Ga3Al5N8 (P1), ordered P1 structure with 50% unlike-atom pairs
functional: DFT-PBEsol
atomic volume: 11 Å³ per atom

MgCuSb2 (P4/nmm)
functional: OFR2
atomic volume: 21 Å³ per atom

Rh7Ag (Fm-3m)
functional: DFT-PBEsol
atomic volume: 14 Å³ per atom

Mg2ZrTiO6 (R3), (11-20)-plane biaxial strain: -1.2%
functional: DFT-r2SCAN
atomic volume: 11 Å³ per atom

CdZn2Se3 (P3m1)
functional: DFT-PBEsol
atomic volume: 24 Å³ per atom

Co3NiGe4 (C2/m)
functional: HSE12s
atomic volume: 13 Å³ per atom

Ni5Cu2Sn (I4/mmm)
functional: DFT-PBEsol
atomic volume: 12 Å³ per atom

Lu2SSe2 (Immm), [001] axis strained uniaxially by -1%
functional: SevenNet-0 (machine-learned potential)
atomic volume: 26 Å³ per atom

Pd2PtNi9 (P4/mmm)
functional: EAM (force field)
atomic volume: 12 Å³ per atom

Sc3Co2Al4 (P-6), ferromagnetic (0001) planes stacked antiferromagnetically
functional: DFT-PBEsol
atomic volume: 16 Å³ per atom

Sr2RuCuZn6 (C2/m)
functional: PET-MAD-S 1.6 (machine-learned potential)
atomic volume: 20 Å³ per atom

Na2Nb2Se3Te (P3m1)
functional: DFT-PBEsol
atomic volume: 21 Å³ per atom

AuAg (Pm-3m)
functional: PET-OMat-S (machine-learned potential)
atomic volume: 18 Å³ per atom

TiWMn4 (F-43m)
functional: DFT-r2SCAN
atomic volume: 12 Å³ per atom

Ti5W4 (P-3m1)
functional: PET-OMat-S (machine-learned potential)
atomic volume: 16 Å³ per atom

MgZnS2 (P1), Cm atomic arrangement
functional: DFT-PBEsol
atomic volume: 21 Å³ per atom